compound	space group	case	functional	remark	result	experimental value
Ti₂BiLiO₆	R3, rhombohedral	(0001) biaxial strain, ε = +1.5%	DFT-PBEsol	-	perpendicular strain ε⊥ along the (0001) normal -0.798 %	-
wurtzite GaN	P63mc	-	HSE06+D3(BJ)	-	calculated minimum direct band gap 3.243 eV	band gap 3.4 eV (2H)
VNbO₅	Pmn2₁, orthorhombic	-1% strain applied along the [010] axis	DFT-r2SCAN	-	V/N 13.0 Å³/atom	-
AgCoFe₂	Pmmm, orthorhombic	-	PET-OMat-S (machine-learned potential)	without LO-TO splitting	top zone-centre optical mode 253 1/cm	-
ScAgPBr	R3m, rhombohedral	at the lattice parameters of KScPBr	DFT-PBE	without LO-TO splitting	top zone-centre optical mode 301 1/cm	-
CoNiSi2	Pmm2	-1.5% uniaxial strain along [001]	DFT-PBE	-	net magnetic moment μ 0.07 Bohr magnetons per atom	-
As	Cmce	at 0.5 GPa	DFT (LDA)	-	electronic density of states near the Fermi level (within about 0.2 eV) 0.102 states/eV per atom	-
Co₃Pd	P6̄m2, hexagonal	-	PET-OMat-S (machine-learned potential)	-	elastic constant C44 69.31 GPa; Poisson's ratio (Hill) 0.301; longitudinal acoustic velocity (polycrystalline average) 5.455 km/s; transverse wave speed cT in a polycrystalline solid 2.909 km/s; Debye temperature from elastic constants 420.9 K	-
AuAgK₄SbAs	Cm, monoclinic	-	PBEsol+D3	-	electron effective mass 0.31 m_0	-
CrVS4	P-6m2	-1.5% biaxial strain in the (0001) plane	rev-vdW-DF2	-	calculated bandgap energy 0.00 eV	-
Sn₈CuAu	C222, orthorhombic	-	DFT-r2SCAN	doubtful: it includes the strain energy of another functional's geometry	formation energy from the elements 0.07 eV atom⁻¹	-
CuOsYLu	F4̄3m, cubic	at the lattice parameters of LuYOsAg	DFT-r2SCAN	-	calculated bandgap energy 0.00 eV	-
AlInMg₂O₅	P6₃/mmc, hexagonal	-	r2SCAN+D4	-	V/N 11.2 Å³/atom	-
ordered W₀.₅Mo₀.₅Te₂	Pmma, orthorhombic	+0.5% strain applied along the [001] axis	PBE0@PBE	-	calculated bandgap energy 1.81 eV	-
tetragonal PbTiO3	P4mm	-0.8% biaxial strain in the (110) plane	DFT-PBEsol	-	directionally averaged hole effective mass (harmonic mean) 0.468 m_0; strain energy per atom 1.041 meV/atom; avg. in-plane stress (+ = tension) -1.571 GPa	-
Cu15Al4	P4/mmm	-3% biaxial strain in the (001) plane, other dimensions held	EAM (force field)	-	strain energy per atom 23.18 meV/atom; avg. in-plane stress (+ = tension) -10.98 GPa	-
ordered SnS₀.₅Se₀.₅	-	isolated sheet	LAK	doubtful: it includes the strain energy of another functional's geometry	formation energy from the elements -0.33 eV atom⁻¹	-
MgCd₂Se₃	P3m1, trigonal	-	r2SCANh	-	calculated bandgap energy 2.13 eV	-
Cd2SSe	Pmn21	-	DFT-PBEsol	-	V/N 26.5 Å³/atom	-
CoRh	P6̄m2, hexagonal	(0001) biaxial strain, ε = +1%	DFT-PBE	-	net magnetic moment μ 1.19 Bohr magnetons per atom	-
Zr2WVO8	Cmmm	-1% biaxial strain in the (001) plane	MACE-MPA-0 (machine-learned potential)	-	V/N 12.4 Å³/atom	-
Al₄Ga₂PAs₅	P3m1, trigonal	-	SCAN	-	calculated minimum direct band gap 1.386 eV	-
InBP₂	P3m1, trigonal	+3% strain along [0001], no Poisson relaxation	DFT-r2SCAN	-	calculated bandgap energy 0.00 eV	-
ZrPdGe2Si2	C2	-	DFT-PBEsol	-	V/N 16.1 Å³/atom	-